With BLYP, we obtain for diopside (calcium magnesium disilicate) an E$_{f}$ of -3.03 eV per atom. When it is measured, the formation enthalpy is -3206.2 kJ/mol (diopside, 298 K).